Task: estimate the r2SCAN with HSE06's shift result for a-Al$_{0.5}$Si$_{0.28}$Y$_{0.12}$B$_{0.1}$O$_{0.656}$N$_{0.656}$ (remark: a learned potential made the glass).
Answer: computed Tauc gap energy E$_{T}$ 4.58 eV and refractive index at 633 nm 1.893

Task: estimate the r2SCAN+rVV10 result for amorphous 43.1Bi$_{2}$O$_{3}$-29.3Ta$_{2}$O$_{5}$-27.6ZrO$_{2}$ (mol%) (remark: a learned potential made the glass).
Answer: mass density ρ$_{m}$ 7.942 g/cc, Young's modulus (Y) 68.7 GPa, average coordination number of the cations 5.81, average bond length 2.178 Å and formation energy relative to the pure elements -2.42 eV per atom

Q: What does r2SCAN with HSE06's shift give for amorphous 81.7TiO$_{2}$-15.4Bi$_{2}$O$_{3}$-3La$_{2}$O$_{3}$ (mol%) (remark: a learned potential made the glass)?
A: The computed Tauc gap energy E$_{T}$ is 3.69 eV and the refractive index at 633 nm is 2.384.

Q: What does r2SCAN+rVV10 give for amorphous 61ZrO$_{2}$-39HfO$_{2}$ (mol%) (remark: a learned potential made the glass)?
A: The mass density ρ$_{m}$ is 7.032 g/cc, the Young's modulus (Y) is 142 GPa, the average coordination number of the cations is 6.54, the average bond length is 2.123 Å and the formation energy relative to the pure elements is -3.68 eV per atom.

Task: estimate the r2SCAN+rVV10 result for amorphous 67.1ZnO-16.8In$_{2}$O$_{3}$-13.2SnO$_{2}$-3Al$_{2}$O$_{3}$ (mol%) (remark: a learned potential made the glass).
Answer: mass density ρ$_{m}$ 6.049 g/cc, Young's modulus (Y) 102 GPa, average coordination number of the cations 4.81, average bond length 2.045 Å and formation energy relative to the pure elements -1.74 eV per atom

Task: estimate the DFT-r2SCAN result for amorphous 87.6HfO$_{2}$-6.7La$_{2}$O$_{3}$-5.6Lu$_{2}$O$_{3}$ (mol%) (remark: a learned potential made the glass).
Answer: total dielectric constant (electronic + ionic) 18.3

Task: estimate the DFT-r2SCAN result for a-Si$_{0.95}$B$_{0.05}$O$_{0.573}$N$_{0.935}$ (remark: a learned potential made the glass).
Answer: total dielectric constant (electronic + ionic) 6.71

Task: estimate the r2SCAN with HSE06's shift result for a-Si$_{0.91}$Al$_{0.09}$O$_{0.602}$N$_{0.902}$ (remark: a learned potential made the glass).
Answer: computed Tauc gap energy E$_{T}$ 5.08 eV and refractive index at 633 nm 1.851